Calculated properties

HSE06 gives PbCd2STe2(11-20) (space group P3m1) (4.7 Å thick) a calculated band-gap energy of 2.81 eV.
HSE12s predicts that Vac_Ir^0 in Nb8Ir (space group Fmmm) (periodic cell with 36 atoms) has a mean density of states in a window of roughly ±0.4 eV centred on EF of 0.878 states/eV per atom.
r2SCAN predicts that Sr4GeTeI2 (space group P2/m) has a calculated largest energy gap near the Fermi level of 0.398 eV and a calculated E_LUMO − E_HOMO of 0.398 eV.
PBEsol gives YFeGe (space group I4/mmm) a cell volume per atom of 17.8 Å³/atom.